Calculations on Ru(CO) on Ru(0001) with rev-vdW-DF2 yield a Bader net charge Q_ads of -0.25 e, a work function change upon adsorption at one adsorbate per 1.02 nm² of -0.06 eV and a highest unscaled harmonic adsorbate frequency ω_max of 1765 cm-1.
With ωB97M-V//ωB97X-D3(BJ), we obtain for the gas-phase dissociation MeOH⁺ → CH3⁺ + OH (parent molecule: methanol) (remark: not checked against measurements) an energy of dissociation at 0 K of 3.04 eV.
With PBEsol ΔSCF on r²SCAN+rVV10 geometries, we obtain for a surface Ti atom (bonded to 7 Si, and to Ga of the adsorbate; level with the adsorbate-free surface's top heavy atom) beside reacted GaEt3 (split into C4H10Ga (on Si and Ti) and C2H5 (on Si and Ti)) on bare C54-phase TiSi₂(001) (surface coverage 0.64 nm⁻²) (remark: its lab check passed, but had no case like this; the thin slab distorts; the surface is metastable, as it has a lower form; its calibration, in a metal, may not carry over; other products may be lower) a BE(Ti 2p3/2) relative to the Fermi edge with single-line experimental calibration of 453.93 eV.
With PBE0-D3(BJ)//ωB97X-D3(BJ), we obtain for the gas-phase dissociative electron attachment e⁻ + GeOCl2 → GeOCl + Cl⁻ (remark: not checked against measurements) a thermochemical threshold at 0 K of -0.25 eV.
With rev-vdW-DF2, we obtain for the reaction Al(C2H5)2(Cp)* → Al(C2H5)2* + (Cp)* on Al-terminated θ-CuAl2(001) (remark: this method missed its lab check) an activation barrier relative to the adsorbed reactant of 0.25 eV and a saddle-point energy with respect to the gaseous reactant of -0.91 eV.
With DFT-r2SCAN, we obtain for a Zn atom (bonded to 5 O; to 4 O without the defect; 3.77 Å from the defect) at interstitial H (charge -1; as a hydroxyl; nearest metals Zn at 2.3 Å, In at 2.5 Å, Zn at 2.5 Å, In at 2.6 Å and Ga at 2.7 Å) in amorphous In-Ga-Zn oxide (In:Ga:Zn = 2:1:2) (remark: such values missed their lab check; a learned potential made the glass; it may ionize in a larger cell; metals trap two of the electrons, and in HSE06 such forms are almost never as stable as charge +1; includes a lasting rearrangement of the glass) a ⁶⁷Zn quadrupolar coupling constant C_Q of -15.5 MHz and an asymmetry parameter of the nuclear quadrupole interaction of 0.42.
Calculations on Ti (P6₃/mmc) (under uniaxial tension along [0001], all other stress components relaxed) with RPBE (remark: in r2SCAN the structure is unstable, or nearly so, even before it's strained; sensitive to the electronic smearing) yield a tensile Cauchy stress σ at a strain of 1% of 1.42 GPa, a tensile Cauchy stress σ at a strain of 2.5% of 3.45 GPa, a tensile Cauchy stress σ at a strain of 5% of 6.64 GPa, a tensile Cauchy stress σ at a strain of 7.5% of 9.65 GPa, a tensile Cauchy stress σ at a strain of 10% of 12.0 GPa and a tensile Cauchy stress σ at a strain of 12.5% of 13.5 GPa.
Calculations on ZrO₂:La,Ta (6.25 and 6.25 cat%, respectively) in the monoclinic P21/c phase (lattice-matched to the polar phase's (001) plane under +2% biaxial strain, own minimum-energy orientation, cation disorder from a single Zr₂₈La₂Ta₂O₆₄ SQS) with r²SCAN+rVV10 yield a density ρ of 6.100 g/cm3 and an effective polar-mode frequency of 325 cm-1.
With r²SCAN+rVV10, we obtain for a Si dangling bond (backed by two Si and one Ge, a centre of the Pb family) near the interface of SiO₂ on pseudomorphic Si₀.₇₅Ge₀.₂₅(001) with the in-plane lattice constant of Si (0.9 Å into the Si0.75Ge0.25 from interface 1, total charge 0, reaction: Si-H + HF → Si-F + H2) (remark: one path at one site in one model; not checked against measurements) an initial-state energy relative to the isolated neutral passivated site and gas-phase HF of -0.49 eV, an ETS − [E(neutral passivated site) + E(HF, gas)] of 1.03 eV and a ΔE_rxn (separated reactants → separated products) of -1.03 eV.
Calculations on an In atom (bonded to 6 O; 3.47 Å from the defect) at interstitial H (charge -1; as a hydroxyl; nearest metals In at 2.6 Å, Ga at 2.6 Å, In at 2.8 Å, In at 2.8 Å and In at 3.1 Å) in amorphous In-Ga oxide (In:Ga = 3:1) with LAK on r²SCAN geometries (remark: such values missed their lab check, which had only other elements; a learned potential made the glass; it may ionize in a larger cell; metals trap two of the electrons, and in HSE06 such forms are almost never as stable as charge +1; includes a lasting rearrangement of the glass) yield a C_Q (e²qQ/h) of ¹¹⁵In of 215 MHz.
Calculations on the aqueous ZrF₃-OZr(OH)₃ + HF + H₃O⁺ reaction (Zr–O cleavage, ZrO₂ cluster model) (3 extra explicit H2O, [preassociated etchant] = 1 M, via initial coordination of the entering group to the metal) with r²SCAN-D4/SMD//B3LYP-D4 (remark: this method missed its lab check; includes the metal's uptake of water; the metal may hold too few waters; forms with a further bridge, which can be much lower, were left out) yield a ΔGRC relative to isolated reactants (T = 25 °C) of -127.3 kJ mol⁻¹, a ΔG_TS1 relative to the sum of the isolated reactants (Zr–F bond making, T = 25 °C) of -86.9 kJ mol⁻¹, a Gibbs free energy of the first intermediate (bond intact, new non-water ligand on the metal) relative to the separated reactants at 25 °C of -159.2 kJ mol⁻¹, a Gibbs free energy of TS2 (2 H transfers) relative to the separated reactants at 25 °C of -119.9 kJ mol⁻¹, a ΔG of the second intermediate vs. separated reactants (bond intact, new ligand other than H2O on the metal, 25 °C) of -126.3 kJ mol⁻¹ and a Gibbs free energy change from the isolated reactants to transition state 3 (zirconium–oxygen bond scission) at 25 °C of -104.9 kJ mol⁻¹.
Calculations on Cl at the coincidence interface of Ir(111) with Al-terminated α-Al2O3(0001) (one solute atom per 0.77 nm², matched at 3:1 surface cells, rotated by 30°, Al2O3 strained by -1.1% and -1.1%) with DFT-PBEsol (remark: the same calculation in r2SCAN missed its lab check; an idealized interface, with no sites tried inside the Al2O3; the cell's two interfaces act on each other across the thin layer) yield a Δ(2γ_int) per solute atom in the Rice-Wang model, solute on the Ir fracture surface (negative = embrittling) of -3.93 eV.
With DFT-r2SCAN, we obtain for interstitial Ru in tetragonal BaTiO3 (P4mm) (remark: the perfect host is probably unstable at 0 K; the spin is unsure; a lower state may be missing) a Ru site-projected magnetic moment inside the PAW augmentation sphere, defect charge +3 of 2.14 Bohr magnetons, a Ru site-projected magnetic moment inside the PAW augmentation sphere, defect charge +2 of 1.53 Bohr magnetons and a Ru site-projected magnetic moment inside the PAW augmentation sphere, defect charge +1 of 0.86 Bohr magnetons.
Calculations on one Al atom on substrate-free monolayer 1H-MoSe₂ with an isolated O_Se point defect in the top Se sublayer with RPBE on r²SCAN+rVV10 geometries (remark: not checked against measurements) yield a penetration barrier from above, relative to the landing site of 2.91 eV and a crossing barrier from the lower face to the upper face, with the landed adatom as initial state of 2.23 eV.
With HSE06 on r²SCAN geometries, we obtain for an In atom (neighbours O at 2.10, 2.11, 2.12, 2.13 and 2.16 Å; H at 2.09 Å; nearest metal Zn at 3.10 Å; 2.09 Å from the defect) at interstitial H (charge 0; as H on metal; nearest metals Zn at 1.7 Å, In at 2.1 Å, Zn at 2.4 Å, Zn at 2.9 Å and In at 3.0 Å) in amorphous In-Zn oxide (In:Zn = 1:1) (remark: a learned potential made the glass; the structure isn't a minimum in HSE06; this method's Ga and In couplings were 30 to 70% too small in two measured radicals; the isotropic part lacks core polarization; this form is never the stable one in HSE06) an isotropic hyperfine constant A_iso of ¹¹⁵In of -239 MHz, a smallest-magnitude principal value of the ¹¹⁵In hyperfine tensor of -211 MHz, an intermediate-magnitude principal value of the ¹¹⁵In hyperfine tensor of -252 MHz and an A_max(¹¹⁵In) (hyperfine principal value of largest magnitude) of -254 MHz.
Calculations on a Ga atom (bonded to 4 O; 3.14 Å from the defect) at interstitial H (charge -1; as H on metal; nearest metals In at 1.8 Å, In at 2.8 Å, Zn at 3.1 Å, Ga at 3.1 Å and Zn at 3.3 Å) in a-InGaZnO₄ obtained at a quenching rate of 270 K ps⁻¹ with HSE06 on r²SCAN geometries (remark: such values missed their lab check; a learned potential made the glass; usually not the lowest form at this charge) yield a C_Q(⁷¹Ga) of -15.8 MHz.
Calculations on the gas-phase dissociation AcOnBu → CH3CH2CH2CH2O + CH3CO (parent molecule: butyl acetate) with ωB97M-V//ωB97X-D3(BJ) (remark: not checked against measurements) yield a 0 K bond dissociation energy of 4.19 eV.
With ωB97X-D3(BJ), we obtain for gaseous Rh(SiH3)(CO)4⁺ (doublet, cation of: tetracarbonyl(silyl)rhodium) a lowest integrated Hirshfeld spin density on a single carbonyl ligand of 0.03 and a highest Hirshfeld spin population on one carbonyl ligand of 0.09.
Calculations on O₃ over chlorinated rutile TiO₂(110) bearing Cl at 2.6 nm⁻² in terminal and 2.6 nm⁻² in bridging sites (molecularly adsorbed at 0.87 per nm²) with r²SCAN+rVV10 yield a deformation energy of the surface of 0.12 eV, an adsorbate distortion energy of 0.02 eV, an interaction energy between the deformed adsorbate and the deformed surface of -1.05 eV, a change in nonlocal dispersion energy on adsorption of -0.29 eV, a ΔZPE of adsorption of 0.05 eV and a highest harmonic ν̃ of the adsorbate of 1166 cm-1.
With LAK on r²SCAN geometries, we obtain for the metal atom (of those within 4 Å) whose 1s level changes most at an O vacancy (charge +2) in In₂O₃ (amorphous) (remark: such values missed their lab check, which had only other elements; a learned potential made the glass; some sites aren't minima in HSE06; some sites include a lasting rearrangement of the glass) a ¹¹⁵In C_Q magnitude (mean of 16 In sites) of 261 MHz, an unsigned quadrupolar coupling C_Q of the ¹¹⁵In nucleus, lowest value among 16 sites where the species is In of 165 MHz, a ¹¹⁵In C_Q magnitude (max. of 16 In sites) of 376 MHz, a 1σ spread in the magnitude of C_Q(¹¹⁵In) across 16 In sites of 68 MHz, a 3-site mean of the magnitude of C_Q = eQV_zz/h for In-115 bound to 4 O of 273 MHz and a 13-site mean of the magnitude of C_Q = eQV_zz/h for In-115 bound to 5 O of 259 MHz.
With DFT-r2SCAN, we obtain for an interstitial H₂ molecule in amorphous In-Ga-Zn oxide (In:Ga:Zn = 1:3:2) (Fermi energy at the conduction band edge, relative to gaseous H₂) (remark: a learned potential made the glass; not checked against measurements) a spread (1σ) in formation energy over sites adjacent to voids for H₂ that stays intact at charge 0 of 0.10 eV.
With HSE06 on r²SCAN geometries, we obtain for an O atom (bonded to 2 Ga and 1 Zn; 2.61 Å from the defect) at an O vacancy holding one H (charge -1; as H on metal; the missing O was bonded to 2 In and 1 Ga; nearest metals Ga at 1.7 Å, In at 2.1 Å, Zn at 2.7 Å, In at 3.4 Å and Zn at 3.5 Å) in amorphous indium gallium zinc oxide with an atomic ratio of In:Ga:Zn = 4:2:3 (remark: such values missed their lab check; a learned potential made the glass; it may ionize in a larger cell; metals trap two of the electrons, and in HSE06 such forms are almost never as stable as charge +1; includes a lasting rearrangement of the glass) a ¹⁷O NMR quadrupolar coupling parameter C_Q of 4.00 MHz.
Calculations on the transition state in the aqueous cleavage of the Ga-O bond of Ga(OH)2(H2O)-OZn(OH)(H2O)2 (a cluster model of an oxide of In, Ga, Zn or Sn, such as IGZO or ITO) by water (3 further explicit waters, in pure water, hydrolysis; at this point: Ga-O breaks) with ωB97M-V/SMD//B3LYP-D4 yield a WBI(Ga–O_leaving) of 0.17, an IAO net charge q(Ga) of the central atom of 1.30 e and a q_IAO(leaving O) of -1.08 e.
Calculations on a surface Al atom (bonded to 3 N, and to Cl of the adsorbate; level with the adsorbate-free surface's top heavy atom; Al-N 1.79 to 1.90 Å, Al-adsorbate Cl 2.32 Å; one of 2 alike) beside intact adsorbed TiCl4 on bare AlN(10-10) (coverage 1.08 per nm²) with PBEsol ΔSCF on r²SCAN+rVV10 geometries (remark: its lab check passed, but had no case like this; partly dissociated, with a bond stretched by over 18%) yield an Al 2p3/2 chemical shift referenced to the substrate's own Al 2p3/2 line of 0.43 eV.